Calculated properties

PBEsol on r2SCAN+rVV10 geometries gives free-standing GeO2 in the rutile structure (P42/mnm, (110) slab, thickness = 4 cation layers) (2×1 cell, with 2 HCl taken up on each face per 36 Å² cell) (remark: not checked against measurements; sensitive to the arrangement of H) an absolute electrostatic potential energy difference between the vacuum regions on either side of the slab of 0.01 eV.

r2SCAN on r2SCAN+rVV10 geometries predicts that a t-HfO2 (110) slab in vacuum (P42/nmc, 8 cation layers) (indexed on a 3.6 × 3.6 × 5.2 Å cell, in-plane lattice relaxed, with areas as cut, bare) (remark: not checked against measurements) has an absolute electrostatic potential energy difference between the vacuum regions on either side of the slab of 0.09 eV.

r2SCAN+rVV10 gives a free-standing Hf0.5Zr0.5O2 slab (parent phase: antipolar orthorhombic Pbca, orientation: (100), cation layers: 6) (indexed on a 10.0 × 5.2 × 5.1 Å cell, Hf and Zr in alternate planes, with 3 H2O taken up on each face per 27 Å² cell) (remark: not checked against measurements; some molecules are loosely bound and turn easily; sensitive to the arrangement of H) an absolute electrostatic potential energy difference between the vacuum regions on either side of the slab of 0.00 eV.

r2SCAN on r2SCAN+rVV10 geometries gives a free-standing (010) film of 6 cation layers cut from brookite (Pbca) TiO2 (indexed on a 9.2 × 5.4 × 5.1 Å cell, with 2 HF taken up on each face per 47 Å² cell) (remark: not checked against measurements; sensitive to the arrangement of H) an absolute electrostatic potential energy difference between the vacuum regions on either side of the slab of 0.39 eV.

LDA on r2SCAN+rVV10 geometries gives a free-standing β-Ga2O3 (100) slab (C2/m phase) with 6 cation layers (indexed on a 12.2 × 3.0 × 5.8 Å cell, 2×1 cell, with 5 H2O taken up on each face per 35 Å² cell) (remark: not checked against measurements; some molecules are loosely bound and turn easily; sensitive to the arrangement of H) an absolute electrostatic potential energy difference between the vacuum regions on either side of the slab of 0.05 eV.